Calculated properties

Task: estimate the r2SCAN+rVV10 result for the Zn(0001)/single-layer SnO contact.
Answer: unrelaxed work of separation 0.421 J/m², spacing 3.161 Å, work function of the contact 4.307 eV and change of vacuum level on adding the sheet -0.573 eV

Q: What does a dielectric-dependent hybrid+SOC give for a β-Ga2O3/β-Al0.75In0.25GaO3 heterostructure on a (−201) β-Al0.75In0.25GaO3 substrate (remark: this method failed a lab check: barrier for holes)?
A: The hole barrier from the first layer into the second is -0.069 eV.